Computed values

| Formula | Space group | System | Method | Result |
|---|---|---|---|---|
| monoclinic HfO2 | P21/c | La on Hf's site next to interstitial H, charge 0, C1 symmetry, local vibrational mode: the highest of 2, mainly a stretch of O-H | r²SCAN | change in harmonic wavenumber upon deuteration at the defect's H site -956.1 cm⁻¹; H/D wavenumber ratio in the harmonic approximation on deuteration of the defect 1.375; harmonic wavenumber shift Δν for ¹⁸O-for-¹⁶O substitution at one oxygen atom 0.98 Å from the defect's hydrogen -11.0 cm⁻¹ |
| 2H-moly disulfide | - | W_{Mo}-N_{S} associate, 2H polytype, at the measured lattice, charge -1, Cs symmetry, local vibrational mode: the 2nd highest of 4 | r²SCAN | harmonic ¹⁴N → ¹⁵N isotope shift for the defect N atom -17.3 cm⁻¹ |